DFT results

| Formula | Symmetry | Method | Remark | Transverse elastic wave velocity in the polycrystal [km s⁻¹] | ΘD (elastic) [K] | observed |
|---|---|---|---|---|---|---|
| FeSi2 (iron disilicide) | C2/m | PBEsol | - | 4.826 | 696.2 | FeSi2 (Cmce): Debye temperature = 630 K (0 K, calorimetric, heat capacity) |
| Cu4 Ni3 Rh1 | I4/mmm | PBEsol | - | 2.631 | 392.6 | - |
| Mn2 Mo3 Ni3 Pt2 | P4/mmm | PBEsol | - | 3.026 | 424.8 | - |
| In1 Ir1 S4 | P2/m | r2SCAN | - | 2.557 | 314.5 | - |
| Ba1 Ge1 Na2 S1 Se3 | P1 | PET-OMAD-S (machine-learned potential) | - | 2.026 | 227.9 | - |
| Ca1 Mg1 Rb2 Sb2 | Ima2 | PET-MAD-S 1.6 (machine-learned potential) | - | 1.889 | 186.8 | - |
| Fe2 Ni9 Pb1 | P4/mmm | r2SCAN | - | 2.939 | 430.4 | - |
| Nb1 Sb1 Ti1 | P4/nmm | vdW-DF-cx | - | 3.213 | 402.2 | - |
| Al1 In4 P4 Sb1 | Imm2 | r2SCAN | - | 2.675 | 298.9 | - |
| Co4PdNi | P-6m2 | PBEsol | - | 3.302 | 489.8 | - |
| Ga4 Sb2 Sn1 Te1 | Cm | PET-MAD-S 1.6 (machine-learned potential) | - | 2.057 | 219.7 | - |
| Ag1 Pd1 Rh1 Zr1 | Pmmm | r2SCAN | - | 2.783 | 365.2 | - |
| Au2 Bi1 Cu2 Sn1 | Cmcm | PET-OMat-S (machine-learned potential) | - | 1.391 | 173.2 | - |
| Be4 Cd1 Te5 | I-4m2 | PBEsol | - | 2.412 | 275.9 | - |
| TiS2 (titanium disulfide) | Pa-3 | LDA | - | 3.118 | 406.4 | TiS2 (P-3m1): Debye temperature = 234 K (calorimetric, from T^3 term, counting one atom per mole, low-temperature heat capacity) |
| C2 Cr1 Mo2 | R-3m | PBEsol | - | 3.628 | 550.1 | - |
| Au1 Eu1 F1 Te1 | P4/nmm | r2SCAN | - | 1.047 | 126.5 | - |
| TaNbB4 | Cmmm | PET-OMat-S (machine-learned potential) | - | 4.665 | 730.1 | - |
| CdAl2O4 (cadmium aluminate) | Imma | r2SCAN | - | 4.199 | 636.7 | - |
| Cs3 F1 H2 | Cmmm | SevenNet-0 (machine-learned potential) | - | 1.062 | 110.7 | - |
| TiNi7 | P-6m2 | r2SCAN | - | 2.927 | 440.6 | - |
| Co4 Ga1 Mg3 | P4/mmm | r2SCAN | doubtful: it relaxed to a cell whose proportions differ from the given one's by over 8% | 3.517 | 484.9 | - |
| Ag1 Au2 Pd4 | C2/m | PET-OMat-S (machine-learned potential) | - | 1.619 | 214.6 | - |
| Ba1 Hg3 Mg2 O6 | C2/m | r2SCAN | - | 1.853 | 246.1 | - |